{"compound": "rhombohedral AlCmO₃", "space_group": "R3̄c", "method": "r2SCAN+SOC", "magnetocrystalline anisotropy constant [MJ/m³]": 1.13, "magnetocrystalline anisotropy energy [meV per magnetic atom]": 0.37}
{"compound": "RuPd7", "space_group": "Fm-3m", "method": "r2SCAN+SOC", "magnetocrystalline anisotropy constant [MJ/m³]": 1.21, "magnetocrystalline anisotropy energy [meV per magnetic atom]": 0.90}
{"compound": "tetragonal VCr₂Mn intermetallic", "space_group": "I4/mmm", "method": "r2SCAN+SOC", "magnetocrystalline anisotropy constant [MJ/m³]": -0.041, "magnetocrystalline anisotropy energy [meV per magnetic atom]": -0.0034}
{"compound": "triclinic C₁₀H₈MnN₁₄", "space_group": "P1̄", "method": "r2SCAN+SOC", "magnetocrystalline anisotropy constant [MJ/m³]": 0.0086, "magnetocrystalline anisotropy energy [meV per magnetic atom]": 0.020}
{"compound": "Cs2LiVCl6", "space_group": "P-3m1", "method": "r2SCAN+SOC", "magnetocrystalline anisotropy constant [MJ/m³]": 0.0028, "magnetocrystalline anisotropy energy [meV per magnetic atom]": 0.0046}
{"compound": "orthorhombic F1 O2 Ru1", "space_group": "Pnna", "method": "r2SCAN+SOC", "magnetocrystalline anisotropy constant [MJ/m³]": 1.28, "magnetocrystalline anisotropy energy [meV per magnetic atom]": 0.42}
{"compound": "MnAl2", "space_group": "Cmmm", "method": "r2SCAN+SOC", "magnetocrystalline anisotropy constant [MJ/m³]": 0.11, "magnetocrystalline anisotropy energy [meV per magnetic atom]": 0.029}
{"compound": "tetragonal MoCoZn intermetallic", "space_group": "I4mm", "method": "r2SCAN+SOC", "magnetocrystalline anisotropy constant [MJ/m³]": 0.065, "magnetocrystalline anisotropy energy [meV per magnetic atom]": 0.016}
{"compound": "Ca2AlCrO5", "space_group": "Ima2", "method": "r2SCAN+SOC", "magnetocrystalline anisotropy constant [MJ/m³]": 0.025, "magnetocrystalline anisotropy energy [meV per magnetic atom]": 0.016}
{"compound": "ScFeGe", "space_group": "P4/nmm", "method": "r2SCAN+SOC", "magnetocrystalline anisotropy constant [MJ/m³]": -0.29, "magnetocrystalline anisotropy energy [meV per magnetic atom]": -0.091}
{"compound": "monoclinic Fe1 Na1 O8 Se2", "space_group": "C2/m", "method": "r2SCAN+SOC", "magnetocrystalline anisotropy constant [MJ/m³]": 0.10, "magnetocrystalline anisotropy energy [meV per magnetic atom]": 0.10}
{"compound": "trigonal Zr₂Co₃CuAl₂ intermetallic", "space_group": "P3m1", "method": "r2SCAN+SOC", "magnetocrystalline anisotropy constant [MJ/m³]": 0.082, "magnetocrystalline anisotropy energy [meV per magnetic atom]": 0.020}
{"compound": "tetragonal ordered Hf₀.₅Ti₂.₅Mn₂", "space_group": "P4/mmm", "method": "r2SCAN+SOC", "magnetocrystalline anisotropy constant [MJ/m³]": -1.30}
{"compound": "tetragonal Ni₂Pd₅Cu intermetallic", "space_group": "I4/mmm", "method": "r2SCAN+SOC", "magnetocrystalline anisotropy constant [MJ/m³]": 0.12, "magnetocrystalline anisotropy energy [meV per magnetic atom]": 0.041}
{"compound": "hexagonal Co₆AgP₄ (cobalt silver phosphide)", "space_group": "P6̄m2", "method": "r2SCAN+SOC", "magnetocrystalline anisotropy constant [MJ/m³]": -0.016, "magnetocrystalline anisotropy energy [meV per magnetic atom]": -0.0041}
{"compound": "tetragonal Y₃Co₂In intermetallic", "space_group": "P4/mmm", "method": "r2SCAN+SOC", "magnetocrystalline anisotropy constant [MJ/m³]": -0.16, "magnetocrystalline anisotropy energy [meV per magnetic atom]": -0.065}
{"compound": "tetragonal V₂FeNi₉ intermetallic", "space_group": "P4/mmm", "method": "r2SCAN+SOC", "magnetocrystalline anisotropy constant [MJ/m³]": 0.29, "magnetocrystalline anisotropy energy [meV per magnetic atom]": 0.058, "magnetocrystalline anisotropy field μ₀H_A [T]": 1.3, "magnetic hardness parameter √(K/(μ₀M_s²))": 1.08, "theoretical maximum energy product [kJ/m³]": 61}
{"compound": "monoclinic CoNi₄Cu₅ intermetallic", "space_group": "C2/m", "method": "r2SCAN+SOC", "magnetocrystalline anisotropy constant [MJ/m³]": 0.21, "magnetocrystalline anisotropy energy [meV per magnetic atom]": 0.14, "magnetocrystalline anisotropy field μ₀H_A [T]": 1.3, "magnetic hardness parameter √(K/(μ₀M_s²))": 1.27, "theoretical maximum energy product [kJ/m³]": 32}
{"compound": "FePt3", "space_group": "Pmmm", "method": "r2SCAN+SOC", "magnetocrystalline anisotropy constant [MJ/m³]": 0.20, "magnetocrystalline anisotropy energy [meV per magnetic atom]": 0.073, "measured": "FePt3 (chemically disordered, Fm-3m): magnetic anisotropy constant = 0.006 MJ/m³ (film, uniaxial Ku, disordered by ion irradiation)"}
{"compound": "Fe6AlB2", "space_group": "Immm", "method": "r2SCAN+SOC", "magnetocrystalline anisotropy constant [MJ/m³]": 0.37, "magnetocrystalline anisotropy energy [meV per magnetic atom]": 0.036, "magnetocrystalline anisotropy field μ₀H_A [T]": 0.52, "magnetic hardness parameter √(K/(μ₀M_s²))": 0.38, "theoretical maximum energy product [kJ/m³]": 522}
{"compound": "hexagonal Hf₃Zr₃MnSb₂ (hafnium zirconium manganese antimonide)", "space_group": "P6̄2m", "method": "r2SCAN+SOC", "magnetocrystalline anisotropy constant [MJ/m³]": 0.96, "magnetocrystalline anisotropy energy [meV per magnetic atom]": 1.2}
{"compound": "orthorhombic Sc₂MnFe₂ intermetallic", "space_group": "Pmmn", "method": "r2SCAN+SOC", "magnetocrystalline anisotropy constant [MJ/m³]": 0.12, "magnetocrystalline anisotropy energy [meV per magnetic atom]": 0.021}
{"compound": "hexagonal Mg₁₅Mn intermetallic", "space_group": "P6̄m2", "method": "r2SCAN+SOC", "magnetocrystalline anisotropy constant [MJ/m³]": -0.014}
{"compound": "Ni2Rh3Ir2", "space_group": "P-1", "method": "r2SCAN+SOC", "magnetocrystalline anisotropy constant [MJ/m³]": 2.47, "magnetocrystalline anisotropy energy [meV per magnetic atom]": 0.70, "magnetocrystalline anisotropy field μ₀H_A [T]": 23, "magnetic hardness parameter √(K/(μ₀M_s²))": 6.51, "theoretical maximum energy product [kJ/m³]": 15}